Computed values

GaV₅ (Cmmm)
functional: r²SCAN
mean atoms-in-molecules (AIM) charge on V: 0.19 e
mean atoms-in-molecules (AIM) charge on Ga: -0.97 e

Cr₄Ta₂Si₅ (Ibam)
functional: r²SCAN
mean atoms-in-molecules (AIM) charge on Ta: 1.02 e
mean atoms-in-molecules (AIM) charge on Cr: 0.48 e
mean atoms-in-molecules (AIM) charge on Si: -0.79 e